Formula  Symmetry  Case  Functional  Result
LaRh2NiGa4  R-3m  (10-10) surface, 3.6 Å film  BEEF-vdW  density of states within about 0.2 eV of the Fermi level 0.464 states/eV per atom
tetragonal SrPdAgSi₂  #119  (100) surface plane, 6.5 Å slab  PET-OMat-S (machine-learned potential)  surface energy 0.84 J/m²